Computed values

Rb₃CoO₃I [P6₃/m, No. 176]
functional: r²SCAN+U+rVV10
formation energy: -1.4 eV per atom

calcium dioxide (CaO₂) [P2/c, No. 13]
functional: r2SCAN meta-GGA
formation energy: -2.2 eV per atom
expt.: CaO2 (I4/mmm): formation enthalpy -661 kJ/mol, or -2.28 eV/atom (298 K)

PbBi₂O₄Br₂ [I4/mmm, No. 139]
functional: r²SCANh
formation energy: -1.1 eV per atom

BaCa₄Mg₄In [P4/m, No. 83]
functional: GGA-PBE
formation energy: -0.2 eV per atom

FeOsO4 [Cmmm]
functional: r2SCAN meta-GGA
formation energy: -1.4 eV per atom

gallium oxide chloride (GaOCl) [Pca2₁, No. 29]
functional: r²SCAN+D4
formation energy: -1.8 eV per atom

CuF3 [R-3c]
functional: r²SCANh
formation energy: -1.7 eV per atom

Ca₂Pt₃ [R3̄m, No. 166]
functional: r2SCAN meta-GGA
formation energy: -0.9 eV per atom

WRuB [Cmcm, No. 63]
functional: r2SCAN meta-GGA
formation energy: -0.1 eV per atom

C2N4TeS [P21]
functional: r²SCAN+D4
formation energy: 0.5 eV per atom

Zr5FeSb3 [P63/mcm]
functional: r2SCAN meta-GGA
formation energy: -0.7 eV per atom

chromous fluoride (CrF₂) [I4/mmm, No. 139]
functional: r2SCAN meta-GGA
formation energy: -2.5 eV per atom
expt.: CrF2 (P21/c): formation enthalpy -778 kJ/mol, or -2.69 eV/atom (298 K)

sodium tetrachlorozincate (Na₂ZnCl₄) [I4̄2d, No. 122]
functional: r²SCAN+rVV10
formation energy: -1.8 eV per atom

Ca₂PbO₃ [P2₁/m, No. 11]
functional: r²SCAN+rVV10
formation energy: -2.5 eV per atom

CsBeSbAs [I4/mmm, No. 139]
functional: GGA-PBE
formation energy: -0.2 eV per atom

LiGaTeO₅ [P1̄, No. 2]
functional: r2SCAN meta-GGA
formation energy: -1.6 eV per atom

Ho₃W₂B₁₀ [P6/mmm, No. 191]
functional: GGA-PBE
formation energy: -0.5 eV per atom

BaOs₂Ge₂ [I4/mmm, No. 139]
functional: r²SCAN+rVV10
formation energy: -0.2 eV per atom

ScCo₂Sb [Fm3̄m, No. 225]
functional: GGA-PBE
formation energy: -0.4 eV per atom

lunar caustic (AgNO₃) [Pnma, No. 62]
functional: GGA-PBEsol
formation energy: -0.3 eV per atom
expt.: AgNO3 (Pbca): formation enthalpy -123.1 kJ/mol (298 K)

LiCo₂Ga [Fm3̄m, No. 225]
functional: GGA-PBE
formation energy: 0.0 eV per atom

CsFeSi₂O₆ [Fdd2, No. 43]
functional: GGA-PBE
formation energy: -2.2 eV per atom

AcTeF [P6̄m2, No. 187]
functional: r²SCAN+rVV10
formation energy: -3.2 eV per atom

LiTaMoO6 [P-421m]
functional: r2SCAN meta-GGA
formation energy: -2.6 eV per atom

AuScO₂ [R3̄m, No. 166]
functional: GGA-PBEsol
formation energy: -2.3 eV per atom

Bi2O2(TeO3) [Cmc21]
functional: r²SCAN+D3
formation energy: -1.3 eV per atom

BaMnO₂ [P2₁/m, No. 11]
functional: r²SCAN+U
formation energy: -2.4 eV per atom

La2MnO4 [I4/mmm]
functional: r²SCAN+U
formation energy: -3.1 eV per atom

NaBaYF₆ [P6̄2c, No. 190]
functional: r2SCAN meta-GGA
formation energy: -4.0 eV per atom

Rb₂K₂PdH₄ [I4/mmm, No. 139]
functional: r²SCAN+rVV10
formation energy: -0.3 eV per atom

NiThI₆ [R3, No. 146]
functional: r²SCAN+rVV10
formation energy: -1.0 eV per atom

LaHSe [P6₃/mmc, No. 194]
functional: r²SCAN+rVV10
formation energy: -1.8 eV per atom